{"compound": "Mg6AlSn", "space_group": "P-6m2", "method": "PET-MAD-S 1.6 (machine-learned potential)", "transverse speed of sound in a polycrystal [km/s]": 2.679, "elastic Debye temperature [K]": 321.0}